Calculated properties

HSE06-D3(BJ)//r²SCAN+rVV10 predicts that SiH4 adsorbed on amorphous SiO2 with 4.1 OH/nm² (A = 1.45 nm² per cell) (remark: not checked against measurements; one patch of a glass that a learned potential made; the slab has a lower form) has an energy change on adsorption of the intact molecule (negative if bound) of -0.41 eV.

rev-vdW-DF2//r²SCAN+rVV10 predicts that tetraisopropoxohafnium adsorbed on a full inhibitor layer of aniline (bound by aniline → C6H6N* + ½ H2; 2.0 per nm²), less one molecule per cell, on bare W(110) (1.48 nm² cell) (remark: not checked against measurements) has an energy change on adsorption of the intact molecule (negative if bound) of -2.77 eV.

optB88-vdW//r²SCAN+rVV10 predicts that CF3COOH adsorbed on NH2/NH-terminated amorphous Si3N4 (4.3 NH2/nm², 4.3 NH/nm²) (A = 1.16 nm² per cell) (remark: not checked against measurements; one patch of a glass that a learned potential made; the slab has a lower form) has an energy change on adsorption of the intact molecule (negative if bound) of -0.99 eV.

rev-vdW-DF2//r²SCAN+rVV10 gives tetrakis(dimethylamido)hafnium adsorbed on a full inhibitor layer of methanethiol (bound by MeSH → CH3S* + ½ H2; 6.3 per nm²) on Ru (0001), bare (A = 1.57 nm² per cell) (remark: not checked against measurements) an energy change on adsorption of the intact molecule (negative if bound) of -0.58 eV.